Calculated properties

Q: What does hybrid DFT (HSE06) give for a (110) surface slab of PtAuGa2 (thickness ≈ 9 Å, indices referred to the ordered cell, Al substituted for the outermost Ga)?
A: The calculated band gap is 0.00 eV.

Task: estimate the r2SCAN+rVV10 result for Sn3Cl8 (space group P21/c, No. 14).
Answer: mean distance from Sn to its 3 nearest neighbours 2.574 Å

Task: estimate the MACE-MPA-0 (machine-learned potential) result for a substitutional P impurity at the N site (site 1 of 4) in Sc7AlN8 (space group Pmmm, No. 47) (1 in every 16 substituted).
Answer: substitution energy 2.63 eV

Q: What does vdW-DF3-opt1 give for a (001) slab of MnP-type RhSb (film thickness 12.6 Å)?
A: The density of states within about 0.2 eV of the Fermi level is 0.445 states/eV per atom.

Task: estimate the DFT (r2SCAN) result for a neutral missing Hf atom (site 4 of 5) in Hf5ZrN4O6 (space group Cm, No. 8) (32 atoms per supercell) (remark: doubtful).
Answer: net spin moment of the cell 4 μB and largest spin moment on one atom 1.249 μB

Task: estimate the DFT (r2SCAN) result for an ultrathin sheet of ScBr3.
Answer: lattice constant a 6.743 Å and height between the outermost atoms 3.052 Å

Task: estimate the r2SCAN+rVV10 result for the (101) surface of V5W4Cr (space group P4/mmm) (11.8 Å film).
Answer: density of states within about 0.2 eV of the Fermi level 0.851 states/eV per atom

Task: estimate the DFT (PBEsol) result for Sc5Al3 (space group I4/mmm, No. 139).
Answer: elastic constant C33 90.58 GPa, elastic constant C44 66.01 GPa, Poisson's ratio (Hill average) 0.259, longitudinal speed of sound in a polycrystal 6.355 km/s, transverse speed of sound in a polycrystal 3.625 km/s and elastic Debye temperature 441.9 K

Q: What does DFT (r2SCAN) give for a neutral missing Ta atom (site 2 of 2) in TiAlTa2C4 (space group P2/m, No. 10) (32 atoms per supercell)?
A: The mean outward shift of the defect site's first shell of neighbours is 0.075 Å and the largest shift of a host atom is 0.095 Å.

Task: estimate the DFT (PBEsol) result for a neutral Rh-on-Sn antisite defect in LuRhSn (space group P31m, No. 157) (27 atoms per supercell).
Answer: density of states within about 0.4 eV of the Fermi level 0.572 states/eV per atom

Q: What does DFT (r2SCAN) give for BaY2Ag3 (space group P4/mmm, No. 123)?
A: The density of states within about 0.2 eV of the Fermi level is 0.666 states/eV per atom.

Task: estimate the SCAN+rVV10 result for a neutral Sc-on-Y antisite defect in Y2Sc2BBr5 (space group C2/m, No. 12) (30-atom supercell, elemental reference states) (remark: doubtful: it includes the strain energy of another functional's geometry).
Answer: defect formation energy 0.29 eV

Q: What does SevenNet-l3i5 (machine-learned potential) give for a (010) slab of HfZr3Nb (space group P-1, No. 2) (film thickness 14.0 Å)?
A: The surface energy is 0.99 J/m².

Q: What does DFT (r2SCAN) give for HfZrTi2Ni4Si4 (space group Cm)?
A: The energy of formation is -0.32 eV per atom.

Task: estimate the hybrid DFT (HSE06) result for tetragonal YC2 (space group I4/mmm, No. 139).
Answer: calculated band gap 0.00 eV
When it is measured, the band gap is 0 eV (CaC2 type (C11a), body-centred tetragonal, a metal, no gap).

Q: What does r2SCAN+D3(BJ)-ATM give for a (110) slab of TiPd3Zn2 (space group P4/mmm, No. 123) (film thickness 8.1 Å)?
A: The surface energy is 1.92 J/m².

Task: estimate the DFT (r2SCAN) result for Co2Zr3Ge4 (space group C2/m, No. 12).
Answer: density 7.711 g/cm³, mean distance to the nearest neighbour 2.461 Å, lattice constant a 10.20 Å, lattice constant b 3.974 Å, lattice constant c 7.674 Å and β of the conventional cell 109.2 °

Q: What does hybrid DFT (HSE06) give for K3F2Br (space group Immm, No. 71)?
A: The volume is 25.9 Å³ per atom.

Q: What does hybrid DFT (HSE06) give for a neutral Sb vacancy in HfZrSbAs (space group P63mc) (32-atom cell)?
A: The density of states within about 0.4 eV of the Fermi level is 0.324 states/eV per atom.

Q: What does DFT (r2SCAN) give for Mg2ZnO3 (space group Cmc21, No. 36)?
A: The energy of formation is -2.51 eV per atom.

Task: estimate the vdW-DF-C09 result for a (10-11) slab of Rh4NiSi2 (space group R-3m, No. 166) (film thickness 10.3 Å).
Answer: density of states within about 0.2 eV of the Fermi level 0.930 states/eV per atom, spin polarisation near the Fermi level -23.29 % and largest spin moment on one atom 0.465 μB

Q: What does DFT (r2SCAN) give for Mn5Al (space group Cmmm) (remark: doubtful: it includes the strain energy of another functional's geometry)?
A: The energy of formation is 0.13 eV per atom.

Task: estimate the hybrid DFT (HSE06) result for a substitutional Mg impurity at the Ti site (13-fold site) in ZrTi3Ru2 (space group P4/mmm, No. 123) (1 in every 12 substituted).
Answer: density of states within about 0.4 eV of the Fermi level 0.518 states/eV per atom

Q: What does hybrid DFT (HSE06) give for a neutral N vacancy (site 2 of 2) in Hf8Ga2C3N3 (space group P-3m1) (48-atom cell, from the pure elements) (remark: doubtful: it includes the strain energy of another functional's geometry)?
A: The defect formation energy is 4.32 eV.

Task: estimate the DFT (PBEsol) result for the (11-20) surface of Ti4InC2P (space group P-6m2) (4.7 Å film).
Answer: surface energy 2.46 J/m²

Q: What does DFT (PBEsol) give for a (010) slab of Fe2P2O7 (space group P21/c, No. 14) (film thickness 9.8 Å)?
A: The surface energy is 0.56 J/m².

Task: estimate the DFT (LDA) result for the (111) surface of VCr (space group Fd-3m) (16.6 Å film).
Answer: density of states within about 0.2 eV of the Fermi level 0.886 states/eV per atom

Q: What does DFT (r2SCAN) give for a (11-20) slab of Ru5Ni3 (space group P3m1, No. 156) (film thickness 5.3 Å) (remark: doubtful)?
A: The surface energy is 2.99 J/m².

Task: estimate the DFT (LDA) result for Cu3InTiSe4 (space group P-43m, No. 215).
Answer: energy of formation -0.30 eV per atom

Task: estimate the r2SCAN+SOC result for a substitutional Te impurity at the P site in Ca5SbP2 (space group Fmmm, No. 69) (1 in every 8 substituted).
Answer: density of states within about 0.4 eV of the Fermi level 0.274 states/eV per atom

Task: estimate the DFT (r2SCAN) result for a (10-10) slab of PdNiGe (space group P-62m, No. 189) (film thickness 16.1 Å).
Answer: surface energy 1.61 J/m²

Task: estimate the TPSSh result for a neutral Hg-on-Ti antisite defect in Ti2HgBr4 (space group C2/m, No. 12) (28 atoms per supercell) (remark: doubtful: the k-mesh, or the interpolation on it, may be too coarse).
Answer: calculated widest gap near the Fermi level 1.111 eV, calculated gap between filled and empty levels 1.111 eV, net spin moment of the cell 2 μB and largest spin moment on one atom 0.860 μB